SiCH2CHCH2(ads) → CH2CHCH2(ads) + Si(ads) on CoSi2(110) (Co/Si termination); harmonic transition-state theory on r2SCAN+rVV10//rev-vdW-DF2 (remark: the same calculation in rev-vdW-DF2 missed its lab check on barriers); log10 of the forward rate coefficient in s⁻¹ at 200 °C 1.9; log10 of the forward rate coefficient in s⁻¹ at 300 °C 3.8; log10 of the forward rate coefficient in s⁻¹ at 400 °C 5.1; log10 k_b (s⁻¹ per site, unit coverages) at 300 °C 5.2
4H-silicon carbide [P6_3mc, #186], Ta substitutional on C, 4H structure, tantalum shifted off the quasicubic carbon site to an interstitial-like position next to the vacancy, 1×10²⁰ defects per cm³ in the +3 charge state, ignoring scattering by free carriers; HSE06 (partly with r2SCAN force constants) + T-matrix and Boltzmann transport (remark: the same calculation in r2SCAN missed its lab check on dopants that give free carriers; the defect's scattering is probably a little low; from a small supercell, whose images affect the defect strongly); in-plane (⊥ c) lattice thermal conductivity at 300 K 98.1 W/(m·K); lattice thermal conductivity along the c axis at 300 K 92.8 W/(m·K)
hexagonal gallium nitride, Al-Mn pair (Al_Ga–Mn_Ga), charge -1, spin 5/2, about C1 symmetry, nucleus: Ga with 4 N at 1.90 to 1.96 Å, 3.2 Å from the atom with the most spin, mean of 2 alike; HSE06 hybrid DFT; ⁶⁹Ga quadrupole coupling constant -13.0 MHz; asymmetry parameter η 0.25; local spin population from Voronoi analysis 0.010 electrons; s-orbital spin population in the atom's PAW sphere 0.002 electrons; site-projected net spin of p character (PAW sphere) 0.003 electrons; d-orbital spin population in the atom's PAW sphere 0.003 electrons
a-InZnO (In:Zn = 2:1), O atom (neighbours Zn at 2.04 Å (which has 4 O), In at 2.11 Å (5 O), In at 2.20 Å (6 O), In at 2.57 Å (6 O)), no defects, quench #2, broadening = 1 eV, energy calibrated to expt. ZnO peak; r2SCAN with half a core hole (remark: such values missed their lab check; a learned potential made the glass); rising-edge energy at 0.25 Mb in the O K-edge absorption spectrum 531.05 eV; centroid energy of the O K-edge absorption spectrum between 528 and 548 eV 537.99 eV; O K-edge XAS peak position (1st of 2 peaks) 533.1 eV; position of the 2nd of 2 oxygen K-edge absorption peaks 537.5 eV
amorphous InGaZnO_x (In/Ga/Zn molar ratio 10/1/1), O atom (of a hydroxyl; neighbours In at 2.10 Å (which has 6 O), In at 2.26 Å (6 O), In at 2.32 Å (5 O); H at 0.975 Å; 0.98 Å from the defect) at two interstitial H from a split H2 (charge 0; as one H on metal and a hydroxyl; the metals nearest to either H are In at 1.9 Å, In at 2.0 Å, In at 2.5 Å, In at 2.6 Å and In at 2.7 Å); LAK ΔSCF on r2SCAN geometries (remark: a learned potential made the glass); XPS chemical shift ΔE_b of the O 1s level relative to its mean in the defect-free film 1.86 eV
reaction MoCp(CO)2(NO)* → Mo(cyclo[CCHCHCHCH])(CO)2(NO)* + H* on Mo(321) precovered with 10.8 NH per nm², 1.67 nm² surface supercell; rev-vdW-DF2 (remark: this method missed its lab check on clean surfaces' barriers; the surface itself rearranges; an adsorbed state may be short-lived; it may split as it lands; the barrier may be far too high, as the path may not begin at the reactant's lowest pose); activation energy (E_a) relative to the adsorbed reactant state 1.26 eV
clean Ge(001)-(2×1) apart from the reaction site, reaction Ga(CH3)2* → GaCH3* + CH3* (decomposition of an adsorbed fragment; the group's CH3 moves to a surface Ge atom that is three or more bonds from its site, and its Ga atom bonds to a surface Ge atom that is bonded to its site) at neighbouring atoms of two dimers in one row (Ge-Ga(CH3)2 and Ge-CH3), surface cell area 2.56 nm²; r2SCAN+rVV10 (remark: not checked against measurements; the surface rearranged as it relaxed); ΔE_rxn -0.38 eV; reaction energy to the product at the most stable site found -0.83 eV
a bilayer of GaSe-type Ga2SSe (Se-Ga-Ga-S from the bottom) on GaSe-type Ga2SSe (S-Ga-Ga-Se from the bottom) in AbbA CbbC stacking, sites lettered from the bottom, anions in capitals; HSE06-D3(BJ) on r2SCAN+rVV10 geometries (remark: not checked against measurements; sensitive to the layer spacing, which this method didn't relax); total energy relative to AbbA BaaB stacking 2.18 meV per unit cell
wurtzite AlN [P63mc], Y on Al's site next to interstitial N, in its lowest form at each charge; DD-r2SCAN (remark: not checked against measurements); lowest eigenvalue of the elastic dipole tensor in charge state -1, with the Fermi level at the VBM (positive for lattice expansion) 12.5 eV; median eigenvalue of P_ij for q = -1 and E_F = E_v (positive = lattice expansion) 41.4 eV; largest elastic dipole eigenvalue at charge -1, Fermi energy at the valence-band maximum (positive if the lattice expands) 41.7 eV
InP [F-43m], ordered alloy with Te on 1 of 8 P sites, neutral In8P7Te cell of symmetry F-43m, in tension along [111], other stresses relaxed; r2SCAN meta-GGA (remark: on a k-mesh that may miss the band edges); calculated E_LUMO − E_HOMO at tensile strain ε = 12.5% (0 in case of carrier doping by the impurity) 0.00 eV; calculated E_LUMO − E_HOMO at tensile strain ε = 15% (0 in case of carrier doping by the impurity) 0.00 eV; calculated E_LUMO − E_HOMO at tensile strain ε = 16.7% (0 in case of carrier doping by the impurity) 0.00 eV; calculated E_LUMO − E_HOMO at tensile strain ε = 17.5% (0 in case of carrier doping by the impurity) 0.00 eV; calculated E_LUMO − E_HOMO at tensile strain ε = 18.8% (0 in case of carrier doping by the impurity) 0.00 eV; calculated E_LUMO − E_HOMO at tensile strain ε = 20% (0 in case of carrier doping by the impurity) 0.00 eV
amorphous In-Ga oxide (In:Ga = 1:1), O atom (bonded to 2 In and 1 Ga; 2.90 Å from the defect) at an O vacancy holding one H (charge +1; as H on metal; the missing O was bonded to 2 In and 2 Ga; nearest metals Ga at 2.1 Å, In at 2.2 Å, Ga at 2.4 Å, In at 2.9 Å and In at 3.4 Å); r2SCAN meta-GGA (remark: not checked against measurements; a learned potential made the glass; the structure isn't a minimum in HSE06; without the cell's charged background, about 0.2 eV higher per unit of positive charge; with the core hole its sign may differ); initial-state O 1s core-level binding energy shift relative to the O average in the defect-free film -0.03 eV; O 1s BE shift (initial state only, same atom, defective minus pristine) 0.17 eV
alpha-alumina, Zn-Zn pair (Zn_Al–Zn_Al), charge +1, spin 3/2, about C1 symmetry, nucleus: O with 3 Al at 1.89 to 1.98 Å and 1 Zn at 2.09 Å, 2.57 Å from the atom with the most spin; HSE06 hybrid DFT (remark: the ground state is unsure); principal component of A(¹⁷O) with the smallest absolute value 5.61 MHz; intermediate-magnitude principal value of the ¹⁷O hyperfine tensor 6.33 MHz; largest-magnitude principal value of the ¹⁷O hyperfine tensor -44.1 MHz; core correction A_1c to the ¹⁷O Fermi-contact hyperfine coupling 14.2 MHz
TiN(111), with a full layer of O in the places of the next N, and H on one O in three, loss peak (mostly the O-H stretch of OH bonded to three Ti) in the infrared difference spectrum (after less before, reacting groups only, field normal to the surface, 20 cm-1 line width) of the step O-H* + MoO2Cl2 → O-MoO2Cl* + HCl, 0.9 nm² cell; r2SCAN+rVV10 (remark: such values missed their lab check in r2SCAN+rVV10; an idealized termination; the product may have lower forms); harmonic normal-mode frequency 3779 cm⁻¹
substrate-free 1L 1T-HfS2 containing an intralayer Co interstitial; r2SCAN+rVV10 (remark: the same atoms are lower as another defect; not checked against measurements); binding energy of the free neutral atom to the sheet (positive if bound) 3.56 eV
the gas-phase dissociative electron attachment e⁻ + SeMe(NHtBu) → Se(NHtBu)⁻ + CH3; r2SCAN-D4//ωB97X-D3(BJ) (remark: not checked against measurements); minimum energy thermochemically required for the reaction at 0 K 0.74 eV
monoclinic zirconia, Au substitutional on Zr, total magnetic moment 0 μB for q = +1 and 1 μB for q = 0; r2SCAN meta-GGA (remark: one charge is never the lowest (negative U); one vibration describes it poorly; such values missed their lab check); effective harmonic phonon energy of the q = +1 potential energy curve in the +1/0 configuration coordinate diagram 80 meV; HR factor, q = 0, starting at the q = +1 geometry 88; effective harmonic phonon energy of the q = 0 potential energy curve in the +1/0 configuration coordinate diagram 29 meV
gas-phase protolysis Pt(MeCp)(CH3)Cl2 + HCl → Pt(MeCp)Cl3 + CH4; PW6B95-D3(BJ)//ωB97X-D3(BJ) (remark: the same calculation in ωB97M-V missed its lab check on transition metals' reaction enthalpies); enthalpy change from reactants to products at 298 K -25.9 kJ mol⁻¹
aqueous-phase reaction of OH⁻ with Si(SiH3)(OH)2-SiH3 (Si cluster model) that breaks the Si-Si bond, associative pathway, 4 additional explicit waters, etchant concentration 1 mol/L; LC-ωPBE-D3(BJ)/SMD//B3LYP-D4 (remark: this method missed its lab check; in ωB97M-V/SMD it lies below a neighboring minimum, so is no barrier from that side); ΔG(TS2, Si–Si cleavage) vs. separated reactants at 25 °C 26.6 kJ mol⁻¹
In-O bond breaking by aqueous H2O2 in the In(OH)2(H2O)-OSi(OH)3 cluster model of In silicate without splitting the etchant's O-O bond, 3 additional explicit water molecules, 1 M etchant, pathway in which the metal first binds the incoming group; r2SCAN-D4/SMD//B3LYP-D4 (remark: this method missed its lab check; a structure keeps a stray imaginary mode; the metal has fewer neighbors than in many solids, so may react far more easily than its film; the metal may hold too few waters; ωB97M-V's barriers on metals are below measured ones; forms with a further bridge, which can be much lower, were left out); Gibbs energy of activation at 25 °C taken as the largest increase from the reactants or any preceding minimum 39.5 kJ mol⁻¹; decadic logarithm of the Eyring–Polanyi rate per bond in s⁻¹ at 25 °C with etchant at 1 mol dm⁻³ 5.9
wurtzite zinc oxide, interstitial Pt; r2SCAN meta-GGA (remark: the spin is unsure; a lower state may be missing); N_unpaired (q = +4) 0.0; N_unpaired (q = +2) 0.0; N_unpaired (q = +1) 1; N_unpaired (q = 0) 0.0; local magnetic moment on the Pt atom in charge state +1, within its PAW sphere 0.59 μ_B
clean Ir(111) surface, band of the C-H stretch of CH3 bonded to N (mixed with the antisymmetric C-H stretch of CH3 bonded to N; the higher in wavenumber of 2 such; 3 modes per cell) at the reacting site after the step Ti(NMe2)4 → Ti(NMe2)3* + NMe2*, 1.0 nm² supercell; r2SCAN+rVV10 (remark: not checked against measurements; the product may have lower forms); per-cell infrared absorption intensity for light polarized normal to the surface 58 km/mol
an isolated pair of neutral Re and Tl atoms, lowest electronic state found, relative to the separate atoms; scalar-relativistic MP2 (remark: not checked against measurements); two-body interaction energy at 0.45 Å separation 7974.8 eV; two-body interaction energy at 1 Å separation 347.9 eV; two-body interaction energy at 1.1 Å separation 222.3 eV
gas-phase abstraction Ta((CH3)3CN)(N(CH3)2)3 + CH3 → Ta(CH3C(CH2)(CH3)N)(N(CH3)2)3 + CH4; PBE0-D3(BJ)//ωB97X-D3(BJ) (remark: the same calculation in ωB97M-V missed its lab check on activation energies); ΔH‡(298 K) relative to separated reactants on the doublet surface 39.2 kJ mol⁻¹
bimolecular gas-phase insertion step SiHCl + RhCl3 → Rh(SiHCl2)Cl2; ωB97M-V//ωB97X-D3(BJ) (remark: this method missed its lab check on transition metals' reaction enthalpies; a ground state's spin is unsure); enthalpy change from reactants to products at 298 K -372.4 kJ mol⁻¹; reaction Gibbs free energy (T = 100 °C, p = 1 bar) -308.4 kJ mol⁻¹; reaction Gibbs free energy (T = 200 °C, p = 1 bar) -290.6 kJ mol⁻¹; reaction Gibbs free energy (T = 300 °C, p = 1 bar) -272.9 kJ mol⁻¹; reaction Gibbs free energy (T = 400 °C, p = 1 bar) -255.3 kJ mol⁻¹
amorphous InGaZnO_x (In/Ga/Zn molar ratio 2/3/1), O atom (bonded to 1 In and 2 Zn; 3.17 Å from the defect) at an O vacancy (charge 0; the missing O was bonded to 2 In and 2 Ga; nearest metals Ga at 1.7 Å, In at 1.9 Å, Ga at 2.6 Å, In at 2.7 Å and Ga at 3.6 Å); r2SCAN meta-GGA (remark: not checked against measurements; a learned potential made the glass; with the core hole its sign may differ); initial-state O 1s core-level binding energy shift relative to the O average in the defect-free film -0.58 eV; O 1s BE shift (initial state only, same atom, defective minus pristine) 0.23 eV
amorphous In-Ga-Zn oxide (In:Ga:Zn = 1:3:6), O atom (bonded to 2 In and 2 Zn; 3.06 Å from the defect) at interstitial H (charge -1; as a hydroxyl; nearest metals Ga at 2.5 Å, Zn at 2.5 Å, In at 3.0 Å, In at 3.0 Å and Ga at 3.0 Å); r2SCAN meta-GGA (remark: not checked against measurements; a learned potential made the glass; it may ionize in a larger cell; metals trap two of the electrons, and in HSE06 such forms are almost never as stable as charge +1; without the cell's charged background, about 0.2 eV higher per unit of positive charge; with the core hole its sign may differ); initial-state O 1s core-level binding energy shift relative to the O average in the defect-free film -0.26 eV; O 1s BE shift (initial state only, same atom, defective minus pristine) 0.09 eV
cubic ruthenium monosilicide (RuSi) [Pm-3m, #221], shear plane (112), shear direction [-1-11], remaining stresses zero; RPBE (remark: past the first instability in r2SCAN); true shear stress at a shear strain of 17.5% 16.5 GPa; true shear stress at a shear strain of 21% 16.6 GPa; true shear stress at a shear strain of 24.5% 16.2 GPa
the reaction H2* → 2 H* on Al/Co-terminated CoAl(110) precovered with 7.7 CH3 per nm², 0.91 nm² cell; rev-vdW-DF2 (remark: this method missed its lab check on clean surfaces' barriers; the clean surface's value is doubtful; it binds differently on the clean surface); change in apparent activation energy relative to the clean surface, both measured from the gas phase 1.10 eV
lone sulfur adatom on otherwise adsorbate-free β-Si3N4(0001); r2SCAN+rVV10 (remark: not checked against measurements; the surface is metastable, as it has a lower form; one such structure, met by chance); atomic adsorption energy with respect to the isolated atom, once incorporated into or reconstructing the surface -4.296 eV
reaction MoCl4* + SiI3* → MoCl3* + SiClI3* on the Si-terminated Mo5Si3(110) surface; harmonic transition-state theory on r2SCAN+rVV10//rev-vdW-DF2 (remark: the same calculation in rev-vdW-DF2 missed its lab check on barriers; close to its periodic image, so may depend on the cell's size; the barrier may be far too high, as the path may not begin at the reactant's lowest pose; the path may not begin at the reactant's pose; only an estimate, as no saddle converged; further bonds break past the saddle); log10 k_b (s⁻¹ per site, unit coverages) at 300 °C -16.7
zircon (ZrSiO4), F-vacancy pair (F_O–V_Si), charge 0, spin 1/2, about Cs symmetry, nucleus: Si with 4 O at 1.62 to 1.64 Å, 4.33 Å from the atom with the most spin, mean of 2 alike; HSE06 hybrid DFT (remark: the isotropic part lacks core polarization); ²⁹Si A-tensor principal component of least magnitude 0.31 MHz; middle principal silicon-29 HFC value by magnitude 0.68 MHz; ²⁹Si HF tensor principal value A_ii (largest in magnitude) 0.72 MHz
(101)-oriented SiO2 in the alpha-cristobalite phase with 4.9 surface Cl atoms per nm², etch step (*O)3SiCl + H2O(g) → (*O)2SiCl(OH) + *OH (H2O breaking the Si-O back bond), 1.63 nm² supercell; r2SCAN+rVV10; vibrational zero-point correction to ΔE‡ with respect to the pre-reaction adsorption complex -0.05 eV; ZPE(TS) − ZPE(separated reactants) 0.00 eV; ΔE_ZPE of adsorption into the pre-reaction state 0.05 eV; ΔE_ZPE for forming the product from the separated reactants 0.09 eV